[DFT (PBE)] Zr8S12Te3Se, 2D sheet (remark: doubtful: it includes the strain energy of another functional's geometry): mixing energy relative to isostructural Zr2S3Se and Zr2S3Te sheets = 1.030 meV per atom